Calculated properties

the N–Hf pair (neutral atoms, isolated) (lowest electronic state found) was studied in scalar-relativistic r²SCAN, where its energy spacing of the two most stable electronic configurations identified at an interatomic distance of 0.8 Å equals 0.14 eV, its energy spacing of the two most stable electronic configurations identified at an interatomic distance of 0.9 Å equals 0.12 eV, its energy spacing of the two most stable electronic configurations identified at an interatomic distance of 1 Å equals 0.48 eV and its energy spacing of the two most stable electronic configurations identified at an interatomic distance of 1.1 Å equals 0.95 eV.
Within scalar-relativistic r²SCAN, the O–Cd pair (neutral atoms, isolated) (lowest electronic state found) is found to have an energy spacing of the two most stable electronic configurations identified at an interatomic distance of 1.8 Å of 0.27 eV and an energy spacing of the two most stable electronic configurations identified at an interatomic distance of 2 Å of 0.41 eV.
Within scalar-relativistic r²SCAN, the Y–W pair (neutral atoms, isolated) (lowest electronic state found) is found to have an energy spacing of the two most stable electronic configurations identified at an interatomic distance of 0.35 Å of 0.28 eV, an energy spacing of the two most stable electronic configurations identified at an interatomic distance of 0.4 Å of 0.18 eV, an energy spacing of the two most stable electronic configurations identified at an interatomic distance of 0.9 Å of 0.84 eV, an energy spacing of the two most stable electronic configurations identified at an interatomic distance of 1.2 Å of 0.54 eV, an energy spacing of the two most stable electronic configurations identified at an interatomic distance of 1.3 Å of 0.33 eV and an energy spacing of the two most stable electronic configurations identified at an interatomic distance of 1.4 Å of 0.94 eV.
Within scalar-relativistic r²SCAN, the Li–Zn pair (neutral atoms, isolated) (lowest electronic state found) is found to have an energy spacing of the two most stable electronic configurations identified at an interatomic distance of 2.2 Å of 0.44 eV, an energy spacing of the two most stable electronic configurations identified at an interatomic distance of 2.4 Å of 0.65 eV and an energy spacing of the two most stable electronic configurations identified at an interatomic distance of 2.6 Å of 0.84 eV.
Within scalar-relativistic r²SCAN, the Nb–Tl pair (neutral atoms, isolated) (lowest electronic state found) is found to have an energy spacing of the two most stable electronic configurations identified at an interatomic distance of 2.4 Å of 0.71 eV and an energy spacing of the two most stable electronic configurations identified at an interatomic distance of 2.6 Å of 0.79 eV.
the Mg–Sr pair (neutral atoms, isolated) (lowest electronic state found) was studied in scalar-relativistic r²SCAN, where its energy spacing of the two most stable electronic configurations identified at an interatomic distance of 1 Å equals 0.15 eV, its energy spacing of the two most stable electronic configurations identified at an interatomic distance of 1.1 Å equals 0.06 eV, its energy spacing of the two most stable electronic configurations identified at an interatomic distance of 1.2 Å equals 0.15 eV, its energy spacing of the two most stable electronic configurations identified at an interatomic distance of 1.3 Å equals 0.60 eV, its energy spacing of the two most stable electronic configurations identified at an interatomic distance of 1.4 Å equals 0.81 eV and its energy spacing of the two most stable electronic configurations identified at an interatomic distance of 1.5 Å equals 0.85 eV.
the Ti–In pair (neutral atoms, isolated) (lowest electronic state found) was studied in scalar-relativistic r²SCAN, where its energy spacing of the two most stable electronic configurations identified at an interatomic distance of 0.25 Å equals 0.63 eV, its energy spacing of the two most stable electronic configurations identified at an interatomic distance of 0.4 Å equals 0.83 eV, its energy spacing of the two most stable electronic configurations identified at an interatomic distance of 0.45 Å equals 0.45 eV, its energy spacing of the two most stable electronic configurations identified at an interatomic distance of 0.5 Å equals 0.28 eV, its energy spacing of the two most stable electronic configurations identified at an interatomic distance of 0.6 Å equals 0.08 eV and its energy spacing of the two most stable electronic configurations identified at an interatomic distance of 0.7 Å equals 0.37 eV.
Within scalar-relativistic r²SCAN, the Sn–W pair (neutral atoms, isolated) (lowest electronic state found) is found to have an energy spacing of the two most stable electronic configurations identified at an interatomic distance of 1 Å of 0.64 eV, an energy spacing of the two most stable electronic configurations identified at an interatomic distance of 1.1 Å of 0.63 eV, an energy spacing of the two most stable electronic configurations identified at an interatomic distance of 1.2 Å of 0.17 eV, an energy spacing of the two most stable electronic configurations identified at an interatomic distance of 1.3 Å of 0.82 eV, an energy spacing of the two most stable electronic configurations identified at an interatomic distance of 1.4 Å of 0.02 eV and an energy spacing of the two most stable electronic configurations identified at an interatomic distance of 1.5 Å of 0.40 eV.
Within scalar-relativistic r²SCAN, an isolated pair of neutral Se and Ba atoms (lowest electronic state found) is found to have an energy spacing of the two most stable electronic configurations identified at an interatomic distance of 0.5 Å of 0.15 eV, an energy spacing of the two most stable electronic configurations identified at an interatomic distance of 0.7 Å of 0.06 eV, an energy spacing of the two most stable electronic configurations identified at an interatomic distance of 0.8 Å of 0.72 eV, an energy spacing of the two most stable electronic configurations identified at an interatomic distance of 0.9 Å of 0.70 eV, an energy spacing of the two most stable electronic configurations identified at an interatomic distance of 1 Å of 0.65 eV and an energy spacing of the two most stable electronic configurations identified at an interatomic distance of 1.1 Å of 0.59 eV.
Within scalar-relativistic r²SCAN, the Cr–Ba pair (neutral atoms, isolated) (lowest electronic state found) is found to have an energy spacing of the two most stable electronic configurations identified at an interatomic distance of 0.4 Å of 0.99 eV, an energy spacing of the two most stable electronic configurations identified at an interatomic distance of 0.8 Å of 0.71 eV, an energy spacing of the two most stable electronic configurations identified at an interatomic distance of 1.1 Å of 0.54 eV, an energy spacing of the two most stable electronic configurations identified at an interatomic distance of 1.2 Å of 0.40 eV, an energy spacing of the two most stable electronic configurations identified at an interatomic distance of 1.3 Å of 0.13 eV and an energy spacing of the two most stable electronic configurations identified at an interatomic distance of 1.4 Å of 0.43 eV.
the B–Ta pair (neutral atoms, isolated) (lowest electronic state found) was studied in scalar-relativistic r²SCAN, where its energy spacing of the two most stable electronic configurations identified at an interatomic distance of 1.1 Å equals 0.88 eV, its energy spacing of the two most stable electronic configurations identified at an interatomic distance of 1.2 Å equals 0.59 eV, its energy spacing of the two most stable electronic configurations identified at an interatomic distance of 1.3 Å equals 0.25 eV, its energy spacing of the two most stable electronic configurations identified at an interatomic distance of 1.4 Å equals 0.03 eV, its energy spacing of the two most stable electronic configurations identified at an interatomic distance of 1.5 Å equals 0.19 eV and its energy spacing of the two most stable electronic configurations identified at an interatomic distance of 1.6 Å equals 0.36 eV.
Within scalar-relativistic r²SCAN, the V–Au pair (neutral atoms, isolated) (lowest electronic state found) is found to have an energy spacing of the two most stable electronic configurations identified at an interatomic distance of 1.6 Å of 0.66 eV, an energy spacing of the two most stable electronic configurations identified at an interatomic distance of 1.8 Å of 0.21 eV, an energy spacing of the two most stable electronic configurations identified at an interatomic distance of 2 Å of 0.03 eV and an energy spacing of the two most stable electronic configurations identified at an interatomic distance of 2.2 Å of 0.04 eV.
Within scalar-relativistic r²SCAN, the H–Sc pair (neutral atoms, isolated) (lowest electronic state found) is found to have an energy spacing of the two most stable electronic configurations identified at an interatomic distance of 1.2 Å of 0.26 eV, an energy spacing of the two most stable electronic configurations identified at an interatomic distance of 1.3 Å of 0.10 eV and an energy spacing of the two most stable electronic configurations identified at an interatomic distance of 1.4 Å of 0.04 eV.
the Ni–Cd pair (neutral atoms, isolated) (lowest electronic state found) was studied in scalar-relativistic r²SCAN, where its energy spacing of the two most stable electronic configurations identified at an interatomic distance of 2 Å equals 0.20 eV, its energy spacing of the two most stable electronic configurations identified at an interatomic distance of 2.2 Å equals 0.20 eV and its energy spacing of the two most stable electronic configurations identified at an interatomic distance of 2.4 Å equals 0.17 eV.
the H–Ni pair (neutral atoms, isolated) (lowest electronic state found) was studied in scalar-relativistic r²SCAN, where its energy spacing of the two most stable electronic configurations identified at an interatomic distance of 0.4 Å equals 0.45 eV, its energy spacing of the two most stable electronic configurations identified at an interatomic distance of 0.45 Å equals 0.54 eV, its energy spacing of the two most stable electronic configurations identified at an interatomic distance of 0.5 Å equals 0.62 eV, its energy spacing of the two most stable electronic configurations identified at an interatomic distance of 0.6 Å equals 0.70 eV, its energy spacing of the two most stable electronic configurations identified at an interatomic distance of 0.7 Å equals 0.72 eV and its energy spacing of the two most stable electronic configurations identified at an interatomic distance of 0.8 Å equals 0.69 eV.
the Cu–Sr pair (neutral atoms, isolated) (lowest electronic state found) was studied in scalar-relativistic r²SCAN, where its energy spacing of the two most stable electronic configurations identified at an interatomic distance of 0.9 Å equals 0.56 eV, its energy spacing of the two most stable electronic configurations identified at an interatomic distance of 1 Å equals 0.57 eV, its energy spacing of the two most stable electronic configurations identified at an interatomic distance of 1.1 Å equals 0.55 eV, its energy spacing of the two most stable electronic configurations identified at an interatomic distance of 1.2 Å equals 0.48 eV, its energy spacing of the two most stable electronic configurations identified at an interatomic distance of 1.3 Å equals 0.39 eV and its energy spacing of the two most stable electronic configurations identified at an interatomic distance of 1.4 Å equals 0.28 eV.